Computed values

| compound | space group | functional | cell volume per atom [Å3/atom] |
|---|---|---|---|
| TaMoRuCo4Rh | Amm2 | MACE-MPA-0 (machine-learned potential) | 12.8 |
| Ti2CoZn | P4/mmm | r²SCAN+rVV10 | 13.9 |
| Al3InGa4P6Sb2 | Pm, no. 6 | DFT-PBEsol | 22.8 |
| intermetallic TaTi3Mo2 | P4/mmm, no. 123 | hybrid DFT (HSE06) | 16.5 |
| Al4Se4TeS | Pmm2, no. 25 | DFT (r2SCAN) | 28.0 |
| intermetallic SrAgAl5Ga | P4mm, no. 99 | PET-OMAD-S (machine-learned potential) | 20.0 |
| intermetallic Ni4Au2Cu3 | C2/m, no. 12 | DFT-PBEsol | 12.2 |
| intermetallic RhCoCu2Al6 | P3m1, no. 156 | DFT-PBEsol | 14.4 |